Computed values

- Pca2_1 HfO2 (111) slab in vacuum (8 cation layers), polar c axis, coverage of 4 H2O per 45 Å² on each face: r2SCAN+rVV10 (remark: not checked against measurements) mean cation–O bond length for 3-coordinate O on the positively polarized surface 2.10 Å, average Bader charge of 3-fold coordinated O on the positive polar surface -1.32 e, mean cation–O bond length for 4-coordinate O on the positively polarized surface 2.18 Å, average Bader charge of 4-fold coordinated O on the positive polar surface -1.34 e, d_avg(OH–cation) for 1-coordinate OH at the positive polar surface 2.13 Å, Bader charge averaged over OH species bonded to 1 cation at the surface with positive bound charge -0.71 e
- a free-standing (110) film of 8 cation layers cut from cubic (Fm-3m) ZrO2, with 3 H2O taken up on each face per 36 Å² cell: r2SCAN+rVV10 (remark: not checked against measurements; the film left that phase as it relaxed, and what it became depends on the search) mean d(M–O_3c) at the surface 2.07 Å, average Bader charge of 3-fold coordinated surface O -1.32 e, mean cation–OH bond distance for 1-fold coordinated OH at the surface 2.02 Å, mean Bader charge q_B of surface OH ligands bound to 1 metal centre -0.67 e, mean surface M–(μ_2-OH) distance 2.20 Å, average Bader charge of surface OH bonded to 2 cations -0.70 e
- unsupported (101) nanosheet comprising 5 cationic layers of t-Hf0.5Zr0.5O2 (P42/nmc), hkl relative to a 3.6 Å × 3.6 Å × 5.2 Å cell, alternating Hf and Zr cation planes, each surface covered with 3 H2O per 45 Å² cell: r2SCAN+rVV10 (remark: not checked against measurements; it may have no barrier to the lower form; sensitive to the arrangement of H; only metastable) mean bond distance from O to its 3 nearest-neighbor cations at the surface where the vacuum level is higher 2.12 Å, ⟨q_Bader⟩ of O bound to 3 cations at the higher-E_vac surface -1.32 e, mean bond distance from O to its 4 nearest-neighbor cations at the surface where the vacuum level is higher 2.24 Å, ⟨q_Bader⟩ of O bound to 4 cations at the higher-E_vac surface -1.32 e, mean d(cation–OH) for OH bonded to 1 cation on the face with higher E_vac 2.08 Å, average Bader charge q(OH) at sites with 1 nearest-neighbour cation on the face of higher vacuum level -0.69 e
- (0001) slab in vacuum with 2 cation layers cleaved from bulk wurtzite ZnO (space group P6_3mc), 2×2 cell, with 1 × (O²⁻ added on the positive face and O²⁻ taken off on the negative face) per 36 Å² cell, faces named by its polarization as cut: r2SCAN+rVV10 (remark: not checked against measurements; the film left that phase as it relaxed, and what it became depends on the search; the phase may yet survive in DFT) mean cation–O bond length for 3-coordinate O on the positively polarized surface 1.87 Å, average Bader charge of 3-fold coordinated O on the positive polar surface -1.24 e, mean cation–O bond length for 4-coordinate O on the positively polarized surface 1.98 Å, average Bader charge of 4-fold coordinated O on the positive polar surface -1.27 e
- unsupported 12-cation-layer slab model of the (10-10) surface of α-Al2O3 (corundum, R-3c), H2O adsorbed on both surfaces at 9 per 62 Å² each, indexed to lattice parameters 4.8, 4.8 and 13.0 Å: r2SCAN+rVV10 (remark: not checked against measurements) mean d(M–O_3c) at the surface 1.87 Å, average Bader charge of 3-fold coordinated surface O -1.63 e, mean cation–OH bond distance for 1-fold coordinated OH at the surface 1.85 Å, mean Bader charge q_B of surface OH ligands bound to 1 metal centre -0.77 e, mean surface M–(μ_2-OH) distance 1.87 Å, average Bader charge of surface OH bonded to 2 cations -0.85 e